DFT results

compound  symmetry  system  method  remark  result
clean NiSi(010) surface (indexed in Pnma with b as the shortest axis)  -  surface Si atom (bonded to 4 Ni and Si, and to W of the adsorbate; 0.1 Å above the adsorbate-free surface's top heavy atom) beside reacted WCl6 (split into Cl4W (on Ni and Si) and 2 × Cl (on Si)), adsorbed at an areal density of 0.89/nm²  r2SCAN on r2SCAN+rVV10 geometries  the thin slab distorts; the surface is metastable, as it has a lower form; other products may be lower  ground-state Bader charge of Si 0.34 e; QTAIM charge of Si in the presence of the core hole, including the hole's charge -0.46 e
bare Si(100) p(2×2) surface with tilted dimers  -  surface Si atom (bonded to 3 Si, and to W of the adsorbate; 0.1 Å below the adsorbate-free surface's top heavy atom) beside reacted W(CO)6 (split into C5O5W (on Si) and CO (on Si)), adsorbed at an areal density of 0.85/nm²  r2SCAN on r2SCAN+rVV10 geometries  other products may be lower  ground-state Bader charge of Si 0.22 e; QTAIM charge of Si in the presence of the core hole, including the hole's charge -1.09 e
clean β-Si3N4(0001) surface  -  surface Si atom (bonded to 3 N, and to O of the adsorbate; 0.2 Å below the adsorbate-free surface's top heavy atom) beside reacted O3 (split into O (on Si) and O2 (on N and Si)), adsorbed at an areal density of 0.67/nm²  r2SCAN on r2SCAN+rVV10 geometries  the surface is metastable, as it has a lower form; other products may be lower  ground-state Bader charge of Si 3.07 e; QTAIM charge of Si in the presence of the core hole, including the hole's charge 3.03 e
CoSi2(111) (bare, Si-Co-Si termination)  -  surface Si atom (bonded to 3 Co and 2 Si, and to N of the adsorbate; 0.1 Å above the adsorbate-free surface's top heavy atom; one of 3 alike) beside intact adsorbed Hf(NMe2)4, adsorbed at an areal density of 0.91/nm²  r2SCAN on r2SCAN+rVV10 geometries  -  ground-state Bader charge of Si 0.91 e; QTAIM charge of Si in the presence of the core hole, including the hole's charge 0.05 e
4H-SiC  -  (Si_C–V_C) defect complex, 4H polytype, charge 0, on the C site with 4 Si at 1.89 Å and the C site with 4 Si at 1.88 to 1.90 Å, atom: Si with 3 C at 1.87 to 1.97 Å, 1.9 Å from the defect  r2SCAN  leaves out electrons in basins with no nucleus  ground-state Bader charge of Si 2.00 e; change in Si Bader charge relative to the perfect crystal -0.73 e
hydroxylated α-Al2O3(0001), with 15.3 bridging OH per nm²  -  Si atom (in C2H7OSi; bonded to O and 2 C, and to O of the surface) of the adsorbed product of the step O-SiMe2(NMe2)* + H2O → O-SiMe2(OH)* + HNMe2 (earlier: SiMe2(NMe2)2 binds at O-H and loses NMe2 as HNMe2), coverage 0.73 per nm²  r2SCAN on r2SCAN+rVV10 geometries  the product may have lower forms  ground-state Bader charge of Si 3.00 e; QTAIM charge of Si in the presence of the core hole, including the hole's charge 2.63 e; gain in QTAIM electron population of the adsorbate due to the core hole (exaggerates the charge transfer) 0.27
alpha-quartz SiO2  P3_221, No. 154  (C_O–S_O) defect complex, charge state 0  r2SCAN  -  Si Bader charge averaged over 2 atoms located 1.9 Å from the center of the defect 3.12 e; O Bader charge averaged over 2 atoms located 2.7 Å from the center of the defect -1.61 e; Bader charge on a single Si atom at 2.8 Å from the defect centre 3.12 e; Bader charge on a single O atom at 2.9 Å from the defect centre -1.62 e; Bader charge on a single O atom at 3.0 Å from the defect centre -1.62 e; Bader charge on a single O atom at 3.1 Å from the defect centre -1.62 e